Q: What does r2SCAN+rVV10//rev-vdW-DF2 give for the dissociation step *Ru(PF$_3$)$_5$ → *Ru(PF$_3$)$_4$ + *PF$_3$ on N/Ru(0001) with 3.8 N atoms per nm² already on the surface (1.59 nm² surface supercell) (remark: this method puts whole depositions too far uphill; an adsorbed state may be short-lived)?
A: The reaction energy with each species adsorbed separately is -2.62 eV.

Task: estimate the r2SCAN+rVV10//rev-vdW-DF2 result for the reaction SiH(CH3)3* → Si(CH3)3* + H* on Mo(110) (remark: not checked against measurements).
Answer: reaction energy with each species adsorbed separately -1.64 eV

Q: What does RPBE//rev-vdW-DF2 give for the elementary step cyclo[CH(O)CH$_2$CH$_2$CHCHCH]* → 1,3-CHD* + O* over Rh(111) (chd: 1,3-cyclohexadiene) (remark: not checked against measurements)?
A: The reaction energy with each species adsorbed separately is -0.40 eV.

Q: What does ωB97M-V//r2SCAN+rVV10 give for the reaction RuCpEt(CO)2 → Ru(C5H5)Et(CO)* + CO (RuCpEt(CO)2 = dicarbonyl(cyclopentadienyl)(ethyl)ruthenium) at a full inhibitor layer of bis(dimethylamino)dimethylsilane (bound by SiMe2(NMe2)2 + H* → SiC4H12N* + C2H7N; 0.7 per nm²) on methylated amorphous SiO2 (a model of SiOCH), with 2.8 Si-CH3 and 1.4 OH per nm² (1.45 nm² cell) (remark: not checked against measurements; one patch of a glass that a learned potential made; the slab may have a lower form)?
A: The adsorbed-product state energy with respect to the isolated reactants is 1.36 eV and the reaction energy from the separated reactants to the separated products is 1.37 eV.